Crystal	Space group	Case	Method	Density of states within about 0.2 eV of the Fermi level [states/eV per atom]
Ni₂CoMoSi₅	Imm2	-	DFT-LDA	0.543
Lu5Ir2	C2/c	(001) surface, 10.4 Å film	vdW-DF2	0.914